compound, case, method, remark, result
scandium at the Σ5 (310)[001] symmetric tilt grain boundary in bcc molybdenum, 1 solute atom per 0.78 nm², RPBE, only its sign in r2SCAN was checked against measurements, "Rice-Wang change in work of separation per solute atom, solute at its most stable site on either fracture surface (negative if embrittling) -1.25 eV"
third intermediate in the aqueous cleavage of the Si-N bond of Si(NHSiH3)(OH)2-NHSiH3 (a cluster model of silicon nitride) by acid hydrolysis with H3O⁺, "3 further explicit waters, etchant at 1 mol/L, associative path; at this point: adduct", B3LYP-D4/C-PCM, -, r(Si–N_leaving) 1.991 Å